Calculated properties

Compound, Symmetry, Case, Functional, Result
monoclinic Ba₂Sr₆Ca, #12, "(001) face, 11.9 Å film", HSE06, electron work function 2.21 eV
LaSe2, C2/m, "Sb substituting for Se (next to 4 La and 1 Se), 1 in 16", r2SCAN+D3(BJ)-ATM, total magnetization of the cell 1 μ_B; highest spin magnetic moment among all atomic sites 0.260 μ_B
orthorhombic Ti₃AlB₄, #47, "substitutional indium on the aluminum site (In(Al)), 1 in 4", r2SCAN, "lattice parameter a 3.037 Å; unit-cell edge length b 3.297 Å; c-axis lattice parameter 8.342 Å; doped-site bond distance d_avg, averaged over the 2 nearest neighbours 2.459 Å; lattice volume change on a per-atom basis 1.802 %"
monoclinic Ba₄Cu₃, #12, -, HISS, N(E) within ~0.4 eV of E_F 0.705 states/eV per atom